Computed values

r²SCAN+rVV10 predicts that SiH$_4$ adsorbed on fluorinated monoclinic ZrO$_2$(001) with 7.5 bridging F per nm² (coverage 0.93 × 10¹⁴ cm⁻², molecular state) has a shortest bond from adsorbate H to surface Zr of 2.35 Å and a largest Δr(Si–H) upon adsorption of 0.011 Å.